Calculated properties

Q: What does r2SCAN+rVV10 give for Nb2Tl4S11(110) surface (P-1, no. 2) (outermost layer TlS3, subsurface Tl)?
A: The change in distance of the outermost Tl atoms from the slab midplane on relaxation is -0.17 Å and the change in distance of the outermost S atoms from the slab midplane on relaxation is 0.02 Å.

Q: What does r2SCAN+rVV10 give for the (101) surface of C11H18CdO10 (P-1) (ending in H (out of H3O) over H2O (out of H3O) and O)?
A: The change in distance of the outermost H atoms from the slab midplane on relaxation is -0.59 Å.

Q: What does DFT-r2SCAN give for the (100) surface of cubic TiS2 (Fd-3m) (ending in TiS2 over TiS2)?
A: The change in distance of the outermost Ti atoms from the slab midplane on relaxation is -0.26 Å.

Task: estimate the DFT-r2SCAN result for L12 InMg3(110) surface (outermost layer a half layer of Mg, subsurface MgIn).
Answer: change in distance of the outermost Mg atoms from the slab midplane on relaxation -0.13 Å

Q: What does DFT-r2SCAN give for Ti4P3(110) surface (I-43d, no. 220) (outermost layer a half layer of Ti, subsurface TiP)?
A: The change in distance of the outermost Ti atoms from the slab midplane on relaxation is -0.32 Å.

Task: estimate the r2SCAN+rVV10 result for Zn2CdMg2Te5(100) surface (I-4m2, no. 119) (outermost layer Zn2CdMg2Te5, subsurface Zn2CdMg2Te5).
Answer: change in distance of the outermost Cd atoms from the slab midplane on relaxation -0.61 Å, change in distance of the outermost Mg atoms from the slab midplane on relaxation -0.49 Å and change in distance of the outermost Zn atoms from the slab midplane on relaxation -0.59 Å

Q: What does DFT-r2SCAN give for dicopper oxide(111) surface (Pn-3m, no. 224) (outermost layer O, subsurface 4 Cu)?
A: The change in distance of the outermost O atoms from the slab midplane on relaxation is -0.03 Å.

Task: estimate the DFT-r2SCAN result for AlCu3Se4(101) surface (I-42m, no. 121) (outermost layer a half layer of Cu, subsurface Se, Cu, Se and Al).
Answer: change in distance of the outermost Cu atoms from the slab midplane on relaxation -2.26 Å

Q: What does r2SCAN+rVV10 give for InNa3Cl6(10-11) surface (P-31c, no. 163) (outermost layer Cl, subsurface Na)?
A: The change in distance of the outermost Cl atoms from the slab midplane on relaxation is -0.12 Å.

Q: What does DFT-r2SCAN give for the (110) surface of BN (F-43m) (ending in BN over BN)?
A: The change in distance of the outermost B atoms from the slab midplane on relaxation is -0.21 Å and the change in distance of the outermost N atoms from the slab midplane on relaxation is 0.00 Å.

Task: estimate the r2SCAN+rVV10 result for the (100) surface of La4GeSe3 (I4/mmm) (ending in La4GeSe3 over La4GeSe3).
Answer: change in distance of the outermost La atoms from the slab midplane on relaxation -0.13 Å, change in distance of the outermost Se atoms from the slab midplane on relaxation 0.08 Å and change in distance of the outermost Ge atoms from the slab midplane on relaxation 0.00 Å

Q: What does r2SCAN+U give for NiBF5(110) surface (C2/c, no. 15) (outermost layer F, subsurface B, F and F)?
A: The change in distance of the outermost F atoms from the slab midplane on relaxation is -0.09 Å.

Task: estimate the DFT-r2SCAN result for Ag2Yb(001) surface (I4/mmm, no. 139) (outermost layer Ag, subsurface Yb).
Answer: change in distance of the outermost Ag atoms from the slab midplane on relaxation -0.02 Å

Q: What does DFT-r2SCAN give for Ga2Ir4FeMg(101) surface (P4/mmm, no. 123) (outermost layer a half layer of MgFe, subsurface 2 Ir)?
A: The change in distance of the outermost Mg atoms from the slab midplane on relaxation is 0.03 Å and the change in distance of the outermost Fe atoms from the slab midplane on relaxation is -0.21 Å.

Q: What does r2SCAN+rVV10 give for Fe2La2I(10-14) surface (P6_3/mmc, no. 194) (outermost layer Fe2I, subsurface 2 La)?
A: The change in distance of the outermost Fe atoms from the slab midplane on relaxation is -0.20 Å and the change in distance of the outermost I atoms from the slab midplane on relaxation is 0.09 Å.

Q: What does DFT-r2SCAN give for Mo2ScTlO8(10-12) surface (P-3m1, no. 164) (outermost layer O, subsurface O)?
A: The change in distance of the outermost O atoms from the slab midplane on relaxation is -0.20 Å.